Relaxed structures from a DFT study of the reaction O-H* + Pt(acac)2 → O-Pt(acac)* + Hacac (first ligand exchange) on hydroxylated α-Al2O3(0001), with 15.3 bridging OH per nm²

They can include metastable forms, forms that only their symmetry keeps from distorting, and reference structures, such as a clean host or a free molecule. Many lattices were held, and may come from another functional. Learned potentials proposed many of the starting structures, and made any amorphous part.

A slab (49 Al, 10 C, 35 H, 88 O and 1 Pt atoms), relaxed in r2SCAN+rVV10 with the first 35 atoms held:
183
Lattice="12.5758 0 0 -6.2879 10.891 0 0 0 27.5" pbc="T T F"
Al 0.001 0 6
Al 8.085 1.556 6
Al 3.594 3.112 6
Al -0.897 4.668 6
Al 7.187 6.224 6
Al 2.696 7.78 6
Al -1.796 9.335 6
O 11.002 0.59 6.137
O 1.299 1.069 6.137
O 3.871 1.453 6.137
O 6.511 2.146 6.137
O 9.383 2.625 6.137
O -0.621 3.009 6.137
O 2.019 3.702 6.137
O 4.892 4.181 6.137
O 7.464 4.565 6.137
O -2.472 5.258 6.137
O 0.401 5.737 6.137
O 2.972 6.121 6.137
O 5.612 6.814 6.137
O -4.091 7.293 6.137
O -1.519 7.677 6.137
O 1.121 8.369 6.137
O 3.994 8.848 6.137
O 6.565 9.233 6.137
O -3.37 9.925 6.137
O -0.498 10.404 6.137
O 2.074 10.788 6.137
Al 5.39 1.038 7.002
Al 0.899 2.594 7.002
Al 8.984 4.149 7.002
Al 4.492 5.705 7.002
Al 0.001 7.261 7.002
Al -4.49 8.817 7.002
Al 3.594 10.373 7.002
Al 2.696 0.518 7.278
Al 10.779 2.075 7.279
Al 6.289 3.631 7.281
Al 1.797 5.188 7.278
Al -2.695 6.742 7.278
Al 5.39 8.299 7.28
Al 0.9 9.854 7.279
O 4.278 0.067 8.281
O 6.789 0.559 8.28
O 9.6 0.931 8.279
O -0.215 1.622 8.281
O 2.297 2.115 8.278
O 5.107 2.488 8.278
O 7.868 3.177 8.28
O 10.381 3.669 8.273
O 0.615 4.042 8.278
O 3.374 4.735 8.28
O 5.886 5.226 8.28
O 8.697 5.599 8.275
O -1.113 6.29 8.275
O 1.4 6.781 8.277
O 4.205 7.154 8.279
O 6.97 7.848 8.276
O -3.092 8.34 8.275
O -0.28 8.711 8.277
O 2.482 9.403 8.279
O 4.993 9.895 8.278
O -4.771 10.269 8.278
Al 0.003 -0.001 9.149
Al 3.593 3.112 9.141
Al -0.9 4.667 9.143
Al -1.791 9.332 9.149
Al 8.089 1.555 9.156
Al 7.186 6.225 9.154
Al 2.695 7.781 9.151
Al 5.397 1.035 9.608
Al 0.891 2.596 9.608
Al 8.974 4.147 9.607
Al 4.487 5.707 9.609
Al 0.003 7.26 9.607
Al -4.49 8.817 9.604
Al 3.594 10.375 9.61
O -2.29 5.145 10.447
O 8.364 0.121 10.464
O 11.189 0.479 10.472
O 1.116 0.967 10.464
O 3.875 1.67 10.462
O 6.692 2.036 10.47
O 9.197 2.517 10.462
O -0.626 3.23 10.464
O 2.195 3.585 10.474
O 4.689 4.075 10.465
O 7.458 4.789 10.463
O 0.214 5.628 10.458
O 2.973 6.333 10.479
O 5.793 6.714 10.456
O 8.293 7.187 10.451
O -1.522 7.899 10.45
O 1.318 8.254 10.456
O 3.813 8.742 10.463
O 6.571 9.464 10.458
O -3.18 9.812 10.465
O -0.681 10.293 10.468
Al 2.7 0.508 11.374
Al 10.775 2.072 11.401
Al 6.287 3.64 11.409
Al 1.787 5.185 11.399
Al -2.702 6.739 11.365
Al 5.404 8.306 11.377
Al 0.911 9.847 11.384
Al -0.015 0.028 11.716
Al 8.06 1.582 11.724
Al 3.59 3.108 11.692
Al -0.935 4.682 11.7
Al 7.16 6.229 11.728
Al 2.691 7.785 11.719
Al -1.807 9.342 11.72
O 8.71 5.768 12.542
O -0.261 8.865 12.544
O 6.937 0.437 12.599
O 9.6 1.101 12.576
O -0.42 1.541 12.633
O 2.475 1.982 12.623
O 5.112 2.669 12.595
O 7.659 3.105 12.615
O -2.055 3.559 12.598
H 8.397 3.739 12.645
O 0.591 4.24 12.607
O 3.169 4.614 12.632
O 6.029 5.114 12.608
H 5.13 5.486 12.604
O -1.328 6.212 12.598
O 1.546 6.673 12.596
H -0.574 6.829 12.606
O 4.241 7.335 12.579
O 6.778 7.77 12.619
O -2.949 8.221 12.587
H 7.546 8.369 12.623
O 2.28 9.308 12.626
O 5.162 9.782 12.615
O -4.758 10.435 12.561
O -2.208 10.867 12.636
H 4.85 0.576 12.658
H 0.307 2.188 12.667
H 3.024 9.935 12.659
H 7.307 0.149 13.438
H 2.959 1.653 13.387
H 5.316 3.114 13.423
H 2.709 4.297 13.419
H 8.85 6.061 13.443
H -2.615 7.885 13.426
H 5.598 9.473 13.415
H 9.766 1.392 13.474
H -1.716 3.357 13.476
H 0.524 4.668 13.476
H 1.796 6.513 13.512
H 4.346 7.688 13.464
H -0.004 8.941 13.463
H -4.587 10.72 13.459
H 4.514 5.518 14.731
H -1.93 9.732 14.735
H 0.593 1.056 14.866
H 8.147 4.368 14.932
H 2.26 0.928 15.536
H 7.477 5.916 15.488
C 1.269 1.363 15.672
C 1.305 2.861 15.695
O 0.147 3.398 15.671
O -2.021 4.861 15.664
C 2.742 4.926 15.747
C 8.236 5.159 15.683
Pt -0.107 5.361 15.658
C -2.954 5.735 15.669
O 1.832 5.829 15.668
C -2.778 7.125 15.678
O -0.392 7.326 15.653
H -3.681 7.725 15.701
C -1.566 7.833 15.684
C -1.607 9.333 15.707
H 3.421 2.924 15.799
C 2.53 3.541 15.753
C 4.144 5.451 15.762
H -0.615 9.726 15.935
H 4.163 6.45 16.202
H 4.813 4.787 16.312
H -2.319 9.683 16.459
H 0.85 0.997 16.615
H 8.053 4.708 16.664

A slab (49 Al, 10 C, 35 H, 88 O and 1 Pt atoms), relaxed in r2SCAN+rVV10 with the first 35 atoms held:
183
Lattice="12.5758 0 0 -6.2879 10.891 0 0 0 27.5" pbc="T T F"
Al 0.001 0 6
Al 8.085 1.556 6
Al 3.594 3.112 6
Al -0.897 4.668 6
Al 7.187 6.224 6
Al 2.696 7.78 6
Al -1.796 9.335 6
O 11.002 0.59 6.137
O 1.299 1.069 6.137
O 3.871 1.453 6.137
O 6.511 2.146 6.137
O 9.383 2.625 6.137
O -0.621 3.009 6.137
O 2.019 3.702 6.137
O 4.892 4.181 6.137
O 7.464 4.565 6.137
O -2.472 5.258 6.137
O 0.401 5.737 6.137
O 2.972 6.121 6.137
O 5.612 6.814 6.137
O -4.091 7.293 6.137
O -1.519 7.677 6.137
O 1.121 8.369 6.137
O 3.994 8.848 6.137
O 6.565 9.233 6.137
O -3.37 9.925 6.137
O -0.498 10.404 6.137
O 2.074 10.788 6.137
Al 5.39 1.038 7.002
Al 0.899 2.594 7.002
Al 8.984 4.149 7.002
Al 4.492 5.705 7.002
Al 0.001 7.261 7.002
Al -4.49 8.817 7.002
Al 3.594 10.373 7.002
Al 2.696 0.518 7.278
Al 10.779 2.075 7.279
Al 6.289 3.631 7.281
Al 1.797 5.188 7.278
Al -2.695 6.742 7.278
Al 5.391 8.299 7.28
Al 0.9 9.854 7.279
O 4.279 0.067 8.281
O 6.789 0.559 8.28
O 9.6 0.931 8.279
O -0.215 1.622 8.281
O 2.297 2.115 8.278
O 5.107 2.488 8.278
O 7.868 3.177 8.281
O 10.38 3.669 8.273
O 0.615 4.042 8.277
O 3.374 4.735 8.28
O 5.886 5.226 8.28
O 8.696 5.599 8.275
O -1.112 6.29 8.275
O 1.4 6.781 8.278
O 4.205 7.154 8.28
O 6.97 7.848 8.276
O -3.092 8.34 8.275
O -0.279 8.711 8.277
O 2.482 9.403 8.279
O 4.992 9.895 8.278
O -4.771 10.269 8.278
Al 0.003 -0.001 9.149
Al 3.593 3.112 9.141
Al -0.9 4.667 9.143
Al -1.791 9.332 9.149
Al 8.089 1.555 9.156
Al 7.186 6.225 9.154
Al 2.695 7.781 9.152
Al 5.398 1.035 9.608
Al 0.891 2.595 9.608
Al 8.974 4.147 9.607
Al 4.488 5.707 9.609
Al 0.003 7.261 9.607
Al -4.49 8.817 9.604
Al 3.594 10.375 9.61
O -2.29 5.145 10.447
O 8.364 0.121 10.463
O 11.189 0.478 10.472
O 1.116 0.966 10.464
O 3.875 1.67 10.462
O 6.692 2.036 10.47
O 9.197 2.517 10.462
O -0.627 3.23 10.464
O 2.195 3.585 10.473
O 4.689 4.075 10.466
O 7.458 4.789 10.464
O 0.214 5.628 10.458
O 2.973 6.333 10.479
O 5.794 6.714 10.456
O 8.293 7.188 10.451
O -1.521 7.899 10.45
O 1.319 8.254 10.456
O 3.813 8.742 10.464
O 6.571 9.464 10.458
O -3.179 9.812 10.464
O -0.681 10.293 10.468
Al 2.7 0.508 11.373
Al 10.774 2.072 11.4
Al 6.288 3.64 11.41
Al 1.786 5.185 11.398
Al -2.701 6.74 11.365
Al 5.404 8.306 11.377
Al 0.912 9.847 11.384
Al -0.015 0.028 11.715
Al 8.06 1.582 11.724
Al 3.59 3.108 11.691
Al -0.936 4.682 11.7
Al 7.161 6.229 11.728
Al 2.691 7.784 11.721
Al -1.805 9.343 11.72
O 8.712 5.768 12.542
O -0.26 8.865 12.544
O 6.937 0.437 12.599
O 9.6 1.1 12.576
O -0.419 1.541 12.631
O 2.474 1.982 12.621
O 5.112 2.669 12.596
O 7.659 3.105 12.616
O -2.055 3.558 12.598
H 8.397 3.738 12.648
O 0.59 4.239 12.607
O 3.166 4.612 12.634
O 6.029 5.115 12.608
H 5.132 5.489 12.605
O -1.327 6.212 12.599
O 1.546 6.672 12.598
H -0.573 6.828 12.607
O 4.242 7.333 12.579
O 6.779 7.77 12.619
O -2.948 8.221 12.587
H 7.546 8.37 12.623
O 2.28 9.308 12.626
O 5.162 9.781 12.615
O -4.758 10.434 12.56
O -2.208 10.868 12.636
H 4.849 0.577 12.659
H 0.307 2.188 12.664
H 3.025 9.934 12.659
H 7.308 0.151 13.438
H 2.955 1.653 13.388
H 5.315 3.113 13.424
H 2.699 4.29 13.413
H 8.853 6.063 13.443
H -2.613 7.886 13.426
H 5.598 9.472 13.414
H 9.763 1.391 13.474
H -1.716 3.355 13.476
H 0.52 4.667 13.476
H 1.799 6.507 13.512
H 4.351 7.681 13.466
H -0.004 8.946 13.463
H -4.582 10.713 13.458
H 4.507 5.468 14.734
H 0.576 1.044 14.825
H -1.965 9.727 14.75
H 8.132 4.366 14.955
H 7.469 5.93 15.471
H 2.216 0.894 15.555
O -0.391 7.312 15.647
C 1.225 1.338 15.658
C 1.274 2.835 15.688
O 0.12 3.38 15.666
C 2.503 3.507 15.748
O -2.038 4.857 15.662
C 2.726 4.89 15.744
C 8.222 5.172 15.689
Pt -0.12 5.345 15.655
C -2.965 5.739 15.671
O 1.822 5.8 15.663
C -2.778 7.127 15.679
H -3.677 7.734 15.704
C -1.562 7.826 15.68
C -1.592 9.327 15.704
H 3.39 2.884 15.796
C 4.131 5.406 15.763
H -0.589 9.716 15.879
H 4.152 6.405 16.2
H 4.792 4.74 16.32
H -2.261 9.681 16.493
H 0.765 0.971 16.581
H 8.028 4.745 16.679

A slab (49 Al, 10 C, 35 H, 88 O and 1 Pt atoms), relaxed in r2SCAN+rVV10 with the first 35 atoms held:
183
Lattice="12.5758 0 0 -6.2879 10.891 0 0 0 27.5" pbc="T T F"
Al 0.001 0 6
Al 8.085 1.556 6
Al 3.594 3.112 6
Al -0.897 4.668 6
Al 7.187 6.224 6
Al 2.696 7.78 6
Al -1.796 9.335 6
O 11.002 0.59 6.137
O 1.299 1.069 6.137
O 3.871 1.453 6.137
O 6.511 2.146 6.137
O 9.383 2.625 6.137
O -0.621 3.009 6.137
O 2.019 3.702 6.137
O 4.892 4.181 6.137
O 7.464 4.565 6.137
O -2.472 5.258 6.137
O 0.401 5.737 6.137
O 2.972 6.121 6.137
O 5.612 6.814 6.137
O -4.091 7.293 6.137
O -1.519 7.677 6.137
O 1.121 8.369 6.137
O 3.994 8.848 6.137
O 6.565 9.233 6.137
O -3.37 9.925 6.137
O -0.498 10.404 6.137
O 2.074 10.789 6.137
Al 5.391 1.038 7.002
Al 0.899 2.594 7.002
Al 8.984 4.149 7.002
Al 4.492 5.705 7.002
Al 0.001 7.261 7.002
Al -4.491 8.817 7.002
Al 3.594 10.373 7.002
Al 2.696 0.519 7.279
Al 10.78 2.075 7.279
Al 6.288 3.631 7.278
Al 1.798 5.187 7.279
Al -2.694 6.743 7.279
Al 5.39 8.298 7.279
Al 0.899 9.854 7.279
O 4.275 0.065 8.281
O 6.788 0.558 8.277
O 9.599 0.932 8.278
O -0.215 1.622 8.28
O 2.296 2.113 8.276
O 5.107 2.486 8.276
O 7.869 3.178 8.278
O 10.38 3.672 8.278
O 0.615 4.044 8.277
O 3.377 4.733 8.276
O 5.889 5.226 8.274
O 8.701 5.6 8.278
O -1.115 6.291 8.281
O 1.396 6.783 8.276
O 4.208 7.156 8.274
O 6.972 7.848 8.278
O -3.093 8.339 8.279
O -0.283 8.711 8.278
O 2.479 9.402 8.279
O 4.992 9.894 8.278
O -4.773 10.267 8.28
Al 8.086 1.555 9.149
Al 3.595 3.11 9.149
Al 7.185 6.223 9.146
Al -0.897 4.667 9.15
Al 2.697 7.777 9.15
Al -1.795 9.334 9.152
Al -6.286 10.89 9.152
Al 5.388 1.039 9.607
Al 0.897 2.594 9.606
Al 8.979 4.152 9.606
Al 4.489 5.706 9.606
Al -0.002 7.263 9.607
Al -4.494 8.818 9.608
Al 3.591 10.372 9.608
O 2.969 6.346 10.45
O 8.361 0.125 10.46
O 11.188 0.478 10.467
O 1.112 0.966 10.468
O 3.87 1.675 10.461
O 6.694 2.034 10.466
O 9.197 2.521 10.461
O -0.624 3.232 10.459
O 2.205 3.586 10.458
O 4.704 4.07 10.454
O 7.46 4.789 10.455
O -2.288 5.144 10.471
O 0.21 5.632 10.461
O 5.799 6.706 10.453
O 8.301 7.188 10.463
O -1.521 7.9 10.466
O 1.304 8.259 10.464
O 3.805 8.743 10.462
O 6.565 9.458 10.466
O -3.188 9.811 10.473
O -0.686 10.299 10.464
Al 2.699 0.52 11.384
Al 10.779 2.075 11.377
Al 6.283 3.63 11.389
Al 1.799 5.186 11.376
Al -2.695 6.739 11.386
Al 5.384 8.294 11.388
Al 0.901 9.855 11.382
Al 12.556 0.017 11.72
Al 8.063 1.58 11.714
Al 3.575 3.134 11.715
Al -0.914 4.687 11.72
Al 7.163 6.24 11.708
Al 2.673 7.8 11.72
Al -1.818 9.356 11.721
O 6.941 0.448 12.607
O 9.607 1.105 12.562
O -0.414 1.548 12.628
O 2.464 1.996 12.618
H 0.331 2.177 12.608
O 5.111 2.669 12.577
O 7.668 3.108 12.612
O -2.036 3.554 12.615
H 8.409 3.741 12.611
O 0.628 4.204 12.551
O 3.166 4.658 12.601
O 6.021 5.121 12.567
H 3.925 5.27 12.632
O 8.704 5.767 12.561
O -1.31 6.213 12.632
O 1.554 6.662 12.599
H -0.549 6.823 12.623
O 4.214 7.333 12.558
O 6.767 7.765 12.614
O -2.933 8.217 12.624
H 7.517 8.386 12.612
O -0.277 8.882 12.569
O 2.266 9.324 12.621
O 5.138 9.783 12.603
H 3.029 9.928 12.648
O -4.767 10.439 12.579
O -2.216 10.877 12.629
H 4.827 0.602 12.651
H 7.346 0.159 13.429
H 2.928 1.709 13.411
H -1.612 3.252 13.423
H 2 6.38 13.404
H -2.488 7.899 13.416
H 5.497 9.47 13.438
H 9.785 1.356 13.468
H 5.254 2.925 13.493
H 0.832 4.434 13.463
H 6.291 4.861 13.451
H 8.802 6.036 13.476
H 4.38 7.487 13.492
H -0.114 9.174 13.467
H -4.615 10.769 13.466
H 8.302 3.102 14.824
H -4.74 8.604 14.835
H 0.871 1.914 14.875
H -0.32 6.653 14.952
H 0.864 7.901 15.431
O 3.402 3.522 15.626
O 5.997 4.124 15.606
Pt 4.364 5.259 15.585
O 2.74 6.398 15.581
O 5.329 6.999 15.553
H 6.359 9.195 15.643
H 2.363 1.335 15.675
C 1.557 2.069 15.715
C 2.129 3.457 15.673
C 1.241 4.544 15.699
C 7.174 4.625 15.738
C 1.56 5.905 15.659
C 0.455 6.921 15.677
C 6.6 7.071 15.662
C 7.165 8.46 15.687
C 8.262 3.599 15.801
H 0.184 4.302 15.764
C 7.484 5.986 15.779
H 8.531 6.239 15.907
H 9.23 4.044 16.027
H 0.992 1.925 16.64
H 8.011 2.846 16.552
H -4.835 8.615 16.604
H 0.002 6.958 16.673

A slab (49 Al, 10 C, 35 H, 88 O and 1 Pt atoms), relaxed in r2SCAN+rVV10 with the first 35 atoms held:
183
Lattice="12.5758 0 0 -6.2879 10.891 0 0 0 27.5" pbc="T T F"
Al 0.001 0 6
Al 8.085 1.556 6
Al 3.594 3.112 6
Al -0.897 4.668 6
Al 7.187 6.224 6
Al 2.696 7.78 6
Al -1.796 9.335 6
O 11.002 0.59 6.137
O 1.299 1.069 6.137
O 3.871 1.453 6.137
O 6.511 2.146 6.137
O 9.383 2.625 6.137
O -0.621 3.009 6.137
O 2.019 3.702 6.137
O 4.892 4.181 6.137
O 7.464 4.565 6.137
O -2.472 5.258 6.137
O 0.401 5.737 6.137
O 2.972 6.121 6.137
O 5.612 6.814 6.137
O -4.091 7.293 6.137
O -1.519 7.677 6.137
O 1.121 8.369 6.137
O 3.994 8.848 6.137
O 6.565 9.233 6.137
O -3.37 9.925 6.137
O -0.498 10.404 6.137
O 2.074 10.789 6.137
Al 5.391 1.038 7.002
Al 0.899 2.594 7.002
Al 8.984 4.149 7.002
Al 4.492 5.705 7.002
Al 0.001 7.261 7.002
Al -4.491 8.817 7.002
Al 3.594 10.373 7.002
Al 2.695 0.519 7.279
Al 10.78 2.075 7.279
Al 6.288 3.631 7.278
Al 1.797 5.187 7.279
Al -2.694 6.743 7.279
Al 5.39 8.298 7.279
Al 0.899 9.854 7.279
O 4.275 0.066 8.279
O 6.788 0.559 8.279
O 9.6 0.932 8.278
O -0.216 1.622 8.281
O 2.296 2.113 8.276
O 5.108 2.487 8.276
O 7.87 3.178 8.28
O 10.381 3.671 8.278
O 0.615 4.042 8.277
O 3.377 4.734 8.276
O 5.89 5.227 8.275
O 8.701 5.6 8.277
O -1.115 6.289 8.279
O 1.397 6.782 8.275
O 4.209 7.156 8.278
O 6.97 7.847 8.28
O -3.095 8.339 8.277
O -0.283 8.712 8.276
O 2.481 9.403 8.279
O 4.991 9.894 8.279
O -4.774 10.267 8.28
Al 8.088 1.554 9.15
Al 3.594 3.112 9.146
Al 7.187 6.222 9.146
Al -1.795 9.332 9.15
Al -0.895 4.666 9.15
Al 2.695 7.777 9.152
Al -6.287 10.889 9.154
Al 5.387 1.037 9.605
Al 0.896 2.593 9.608
Al 8.982 4.149 9.605
Al 4.487 5.709 9.607
Al 0 7.261 9.607
Al -4.495 8.82 9.608
Al 3.592 10.369 9.609
O 8.363 0.125 10.462
O 11.184 0.476 10.47
O 1.109 0.961 10.463
O 3.872 1.677 10.46
O 6.693 2.035 10.466
O 9.196 2.522 10.467
O -0.623 3.231 10.463
O 2.203 3.589 10.46
O 4.705 4.076 10.451
O 7.465 4.789 10.456
O -2.288 5.141 10.468
O 0.212 5.628 10.461
O 2.967 6.344 10.456
O 5.799 6.702 10.465
O 8.3 7.189 10.462
O -1.524 7.901 10.453
O 1.309 8.26 10.455
O 3.807 8.74 10.466
O 6.562 9.454 10.468
O -3.186 9.812 10.469
O -0.688 10.298 10.461
Al 2.696 0.519 11.381
Al 10.781 2.071 11.385
Al 6.284 3.63 11.373
Al 1.797 5.186 11.393
Al -2.689 6.741 11.373
Al 5.386 8.293 11.398
Al 0.9 9.852 11.378
Al 12.554 0.015 11.724
Al 8.06 1.578 11.718
Al 3.57 3.134 11.707
Al -0.913 4.681 11.719
Al 7.168 6.244 11.707
Al 2.673 7.795 11.721
Al -1.816 9.358 11.721
O -0.271 8.879 12.539
O 6.927 0.448 12.593
H 4.833 0.596 12.645
O 9.597 1.11 12.582
O -0.421 1.54 12.627
O 2.443 1.999 12.592
H 0.334 2.156 12.645
O 5.105 2.677 12.58
O 7.664 3.105 12.626
O -2.032 3.552 12.623
H 8.422 3.717 12.636
O 0.624 4.217 12.576
O 3.172 4.653 12.609
O 6.051 5.108 12.598
H 3.911 5.286 12.642
O 8.71 5.771 12.567
O -1.311 6.215 12.609
O 1.536 6.672 12.59
H -0.542 6.815 12.603
O 4.214 7.322 12.563
O 6.769 7.759 12.633
O -2.933 8.219 12.615
H 7.514 8.387 12.646
O 2.268 9.324 12.618
O 5.135 9.778 12.604
H 3.033 9.927 12.637
O -4.765 10.432 12.567
O -2.217 10.88 12.632
H 7.306 0.143 13.421
H 2.85 1.707 13.411
H -1.589 3.252 13.423
H 6.49 4.77 13.383
H -2.501 7.925 13.422
H 9.744 1.459 13.462
H 5.206 3.074 13.45
H 0.803 4.47 13.485
H 8.843 6.091 13.46
H 1.89 6.414 13.456
H 4.36 7.482 13.499
H -0.051 8.968 13.469
H 5.474 9.489 13.455
H -4.602 10.701 13.472
H -1.816 6.175 14.857
H 6.962 6.547 14.884
H 2.525 10.618 14.96
H 4.145 1.524 15.117
H 7.457 4.906 15.427
H 2.43 1.811 15.563
C 6.813 5.763 15.635
H 7.195 0.048 15.668
H 5.776 3.312 15.69
C 3.667 3.541 15.732
C 4.975 4.046 15.684
C 5.361 5.389 15.653
Pt 2.607 6.205 15.724
O 4.576 6.4 15.651
O 2.646 8.185 15.715
C 1.58 8.885 15.734
C 3.468 2.053 15.796
O 2.589 4.223 15.761
O 0.63 6.03 15.772
C -1.596 6.71 15.789
C -0.139 7.054 15.773
C 0.266 8.395 15.756
H -0.525 9.137 15.788
C 1.829 10.364 15.765
H -2.227 7.596 15.87
H -1.802 6.035 16.625
H 7.085 6.178 16.611
H 2.311 10.627 16.711
H 3.683 1.702 16.811

A slab (49 Al, 10 C, 35 H, 88 O and 1 Pt atoms), relaxed in r2SCAN+rVV10 with the first 35 atoms held:
183
Lattice="12.5758 0 0 -6.2879 10.891 0 0 0 27.5" pbc="T T F"
Al 0.001 0 6
Al 8.085 1.556 6
Al 3.594 3.112 6
Al -0.897 4.668 6
Al 7.187 6.224 6
Al 2.696 7.78 6
Al -1.796 9.335 6
O 11.002 0.59 6.137
O 1.299 1.069 6.137
O 3.871 1.453 6.137
O 6.511 2.146 6.137
O 9.383 2.625 6.137
O -0.621 3.009 6.137
O 2.019 3.702 6.137
O 4.892 4.181 6.137
O 7.464 4.565 6.137
O -2.472 5.258 6.137
O 0.401 5.737 6.137
O 2.972 6.121 6.137
O 5.612 6.814 6.137
O -4.091 7.293 6.137
O -1.519 7.677 6.137
O 1.121 8.369 6.137
O 3.994 8.848 6.137
O 6.565 9.233 6.137
O -3.37 9.925 6.137
O -0.498 10.404 6.137
O 2.074 10.789 6.137
Al 5.391 1.038 7.002
Al 0.899 2.594 7.002
Al 8.984 4.149 7.002
Al 4.492 5.705 7.002
Al 0.001 7.261 7.002
Al -4.491 8.817 7.002
Al 3.594 10.373 7.002
Al 2.695 0.519 7.278
Al 10.78 2.075 7.279
Al 6.289 3.631 7.278
Al 1.796 5.188 7.278
Al -2.693 6.742 7.28
Al 5.391 8.297 7.278
Al 0.899 9.854 7.279
O 4.274 0.068 8.282
O 6.787 0.558 8.277
O 9.599 0.931 8.279
O -0.216 1.62 8.28
O 2.294 2.113 8.277
O 5.104 2.485 8.276
O 7.87 3.178 8.279
O 10.383 3.67 8.279
O 0.613 4.042 8.277
O 3.376 4.736 8.273
O 5.892 5.226 8.272
O 8.704 5.598 8.28
O -1.116 6.292 8.28
O 1.396 6.785 8.275
O 4.211 7.157 8.275
O 6.975 7.845 8.279
O -3.092 8.339 8.278
O -0.283 8.713 8.278
O 2.481 9.402 8.28
O 4.992 9.893 8.278
O -4.773 10.267 8.28
Al 8.084 1.554 9.148
Al 3.591 3.116 9.14
Al 7.19 6.219 9.15
Al -6.287 10.888 9.148
Al -0.897 4.67 9.156
Al 2.696 7.777 9.153
Al -1.793 9.335 9.151
Al 5.383 1.042 9.608
Al 0.896 2.595 9.603
Al 8.986 4.148 9.61
Al 4.492 5.709 9.602
Al 0 7.266 9.61
Al -4.489 8.81 9.608
Al 3.588 10.368 9.607
O 4.71 4.074 10.441
O 2.97 6.355 10.441
O 5.811 6.698 10.45
O 8.361 0.123 10.462
O 11.184 0.469 10.468
O 1.102 0.964 10.473
O 3.854 1.68 10.465
O 6.693 2.036 10.46
O 9.202 2.518 10.464
O -0.617 3.217 10.468
O 2.198 3.596 10.458
O 7.467 4.785 10.463
O -2.279 5.132 10.476
O 0.21 5.63 10.455
O 8.31 7.183 10.468
O -1.518 7.905 10.465
O 1.308 8.268 10.463
O 3.808 8.741 10.468
O 6.565 9.448 10.461
O -3.191 9.813 10.47
O -0.69 10.303 10.464
Al 2.682 0.522 11.383
Al 10.784 2.065 11.385
Al 6.285 3.628 11.393
Al 1.803 5.222 11.38
Al -2.677 6.732 11.388
Al 5.394 8.277 11.379
Al 0.898 9.857 11.387
Al 8.064 1.58 11.71
Al 3.579 3.148 11.69
Al -0.883 4.667 11.73
Al 7.176 6.231 11.717
Al 2.683 7.807 11.732
Al -1.823 9.366 11.717
Al 6.25 10.867 11.715
O 4.232 7.307 12.529
O 4.049 0.015 12.611
O 6.929 0.455 12.589
H 4.791 0.649 12.63
O 9.602 1.103 12.572
O 2.389 2.065 12.615
O 5.098 2.659 12.555
O 7.666 3.102 12.608
O -1.999 3.534 12.632
H 8.396 3.746 12.603
O 0.663 4.325 12.62
O 3.188 4.674 12.575
O 6.032 5.115 12.586
H 3.948 5.282 12.598
O 8.718 5.761 12.573
O -1.301 6.202 12.62
O 1.53 6.7 12.563
H -0.53 6.8 12.632
O 6.769 7.751 12.624
O -2.925 8.22 12.624
O -0.283 8.901 12.571
O 2.272 9.331 12.635
O 5.131 9.748 12.601
O -4.769 10.447 12.567
O -0.438 1.484 12.652
H 0.403 1.96 12.664
H 7.525 8.364 12.654
H 3.024 9.951 12.651
H 1.11 3.495 12.828
H -1.551 3.24 13.431
H 1.739 6.34 13.433
H 4.514 7.295 13.443
H -2.485 7.907 13.421
H 5.494 9.443 13.436
H 7.282 0.222 13.451
H 9.753 1.406 13.468
H 2.748 1.851 13.487
H 5.162 2.997 13.458
H 6.291 4.888 13.486
H 8.843 6.057 13.476
H -0.097 9.162 13.473
H -4.598 10.685 13.479
H 8.782 3.663 14.743
H -1.69 10.308 14.743
H 2.902 8.443 14.772
H -0.546 4.898 14.938
H -0.129 3.22 15.4
O 2.261 3.615 15.543
Pt 4.232 3.838 15.545
O 4.226 1.85 15.558
O 6.215 4.039 15.553
C 0.01 4.274 15.643
C 1.469 4.615 15.598
O 4.231 5.824 15.554
C 3.14 6.491 15.636
C 5.306 1.171 15.672
C 6.996 3.029 15.688
C 8.448 3.385 15.748
C 1.846 5.963 15.659
H 1.036 6.683 15.723
C 3.312 7.983 15.681
C -1.203 10.581 15.687
C 6.602 1.69 15.768
H 4.37 8.232 15.771
H -0.271 10.028 15.814
H 7.4 0.966 15.891
H 9.055 2.551 16.104
H 8.589 4.247 16.404
H 2.771 8.4 16.535
H -1.888 10.322 16.499
H -0.376 4.458 16.652
